{"formula": "ordered Ba0.5Ca0.5Se", "sg": "R-3m, No. 166", "xc": "r2SCAN+rVV10", "net moment [μB/atom]": 0.0}
{"formula": "Pt2 Si1", "sg": "Fm-3m, No. 225", "xc": "PBE", "net moment [μB/atom]": 0.0}
{"formula": "Ce1 Ni1 Sn1", "sg": "Pnma, No. 62", "xc": "PBEsol", "remark": "the magnetic order is undecided", "net moment [μB/atom]": 0.0}
{"formula": "ThCo", "sg": "Cmcm", "xc": "r2SCAN+rVV10", "net moment [μB/atom]": 0.0}
{"formula": "Na4 Pb3 Pd9", "sg": "Pm-3m, No. 221", "xc": "r2SCAN+rVV10", "net moment [μB/atom]": 0.0}
{"formula": "B1 InSe", "xc": "PBE", "net moment [μB/atom]": 0.0}
{"formula": "Cu1 Fe2 S6", "sg": "P21/c, No. 14", "xc": "r2SCAN+rVV10", "net moment [μB/atom]": 0.0}
{"formula": "gamma-CsPbI3", "xc": "r2SCAN+rVV10", "net moment [μB/atom]": 0.0}